First-principles data

an O vacancy with added S near the interface of amorphous SiO2 on amorphous InGaZnO4, 1.3 Å into the amorphous InGaZnO4 from interface 1; HISS (remark: one site in one model; includes a wider rearrangement of the stack; the same calculation in HSE06 missed its lab check); transition level above valence band of amorphous InGaZnO4 (+4/+2) 2.10 eV; transition level above valence band of amorphous InGaZnO4 (+2/0) 2.20 eV
V_O near the a-Al2O3/a-InGaZnO4 interface, 1.4 Å into the amorphous Al2O3 from interface 2; DFT (r2SCAN) (remark: one site in one model; one charge is only metastable; a nearby site is lower; a lower state of another sort isn't counted; a lower structure may be missing; the same calculation in HSE06 missed its lab check); transition level above valence band of amorphous InGaZnO4 (+2/+1) 3.53 eV; transition level above valence band of amorphous InGaZnO4 (+2/0) 2.63 eV